Q: What does G0W0 with spin-orbit coupling give for Mg2Si2As3P [C2]?
A: The calculated bandgap energy is 2.1 eV.

Q: What does HSE06 give for Y2MoO5 [Pnma]?
A: The calculated bandgap energy is 2.6 eV.

Q: What does r²SCAN give for PrMg8Zn4 [I4/mmm] (remark: 4f levels left out)?
A: The calculated bandgap energy is 0.0 eV.

Q: What does HSE06+D3 give for Hf3Ni3Sb4 [I-43d]?
A: The calculated bandgap energy is 0.8 eV.

Q: What does G0W0 with spin-orbit coupling give for orthorhombic LuAlO3?
A: The calculated bandgap energy is 8.7 eV.

Task: estimate the HSE06 result for Gd(SO4)F [P21/c].
Answer: calculated bandgap energy 7.4 eV

Q: What does HSE06 give for K3Cu3P2 [R-3m]?
A: The calculated bandgap energy is 2.1 eV.

Task: estimate the HSE06 result for Ba8SrAu4ReO16 [Pm].
Answer: calculated bandgap energy 2.3 eV

Q: What does G0W0 with spin-orbit coupling give for Ga2GeTe [I-42d]?
A: The calculated bandgap energy is 1.0 eV.

Q: What does HSE06 give for Cs8Mg3Cd(SeO4)8·24H2O [P-1]?
A: The calculated bandgap energy is 6.1 eV.

Task: estimate the HSE06 result for GeMo2O8 [P2/c].
Answer: calculated bandgap energy 3.9 eV

Task: estimate the r2SCAN+rVV10 result for Ge3Te2S [P3m1].
Answer: calculated bandgap energy 0.5 eV

Q: What does HSEsol give for MoAl31Bi16Sb16 [P1]?
A: The calculated bandgap energy is 0.5 eV.

Q: What does HSE06 give for Na6MnTe4 [P63mc]?
A: The calculated bandgap energy is 2.6 eV.

Task: estimate the HSE06 result for GeVO(PO4) [P-1].
Answer: calculated bandgap energy 3.0 eV

Task: estimate the r²SCAN result for Na3AgO2 [Ibam].
Answer: calculated bandgap energy 1.5 eV